Q: What does DFT-LDA give for an isolated sheet of Sb₂Se₂Te (space group R3m, #160) (3 monolayers) (remark: doubtful)?
A: The CBM depth below vacuum is 4.6 eV.

Q: What does DFT (PBE) give for a (112̄0)-oriented GaAlNAs surface (space group R3m, #160) (7.2 Å thick layer)?
A: The CBM depth below vacuum is 4.6 eV.

Task: estimate the DFT (PBEsol) result for an isolated sheet of HfZrSnSe₂S₄ (remark: doubtful).
Answer: CBM depth below vacuum 5.4 eV

Task: estimate the DFT-LDA result for a (112̄0)-oriented Ga₂PAs surface (space group P3m1, #156) (5.9 Å thick layer).
Answer: CBM depth below vacuum 4.7 eV

Q: What does HSE06@PBE give for a (0 1 0)-oriented Pb₂SnS₃ surface (space group P2₁/m, #11) (8.4 Å thick layer)?
A: The CBM depth below vacuum is 3.1 eV.

Task: estimate the DFT (PBE) result for a (1 1 0)-oriented LiAgTe surface (space group F4̄3m, #216) (4.6 Å thick layer).
Answer: CBM depth below vacuum 2.9 eV

Q: What does DFT-LDA give for the (10-10) surface of Sn3SeTe2 (space group P-3m1) (11.3 Å film)?
A: The CBM depth below vacuum is 4.5 eV.

Task: estimate the DFT (PBEsol) result for the (11-20) surface of GaAlO3 (space group R-3) (9.8 Å film).
Answer: CBM depth below vacuum 4.7 eV

Q: What does HSE06@PBE give for the (11-20) surface of GaAlPAs (space group P3m1) (3.9 Å film)?
A: The CBM depth below vacuum is 3.4 eV.

Task: estimate the DFT (PBE) result for a (0 0 1)-oriented NaCl-type caesium chloride surface (10.6 Å thick layer).
Answer: CBM depth below vacuum 1.2 eV

Q: What does revPBE give for the (11-20) surface of Si3GeSn2 (space group P3m1) (6.3 Å film, hydrogen-capped)?
A: The CBM depth below vacuum is 3.2 eV.

Q: What does DFT (PBEsol) give for the (11-20) surface of LiInTe2 (space group P3m1) (9.0 Å film)?
A: The CBM depth below vacuum is 4.5 eV.

Q: What does DFT (r2SCAN) give for the (11-20) surface of Al3SbAs2 (space group P3m1) (8.3 Å film)?
A: The CBM depth below vacuum is 4.2 eV.

Task: estimate the DFT (r2SCAN) result for the (11-20) surface of CuPt-ordered InGaAs2 (space group R3m) (4.2 Å film).
Answer: CBM depth below vacuum 3.6 eV

Task: estimate the DFT-LDA result for a (1 1 0)-oriented anatase-type zirconium oxide surface (space group I4₁/amd, #141) (7.0 Å thick layer).
Answer: CBM depth below vacuum 2.9 eV
Experimentally, ZrO2 (phase not stated) has an electron affinity of 2.4 eV.

Q: What does DFT (PBEsol) give for a (112̄0)-oriented LiScS₂ surface (space group R3̄m, #166) (5.5 Å thick layer)?
A: The CBM depth below vacuum is 3.9 eV.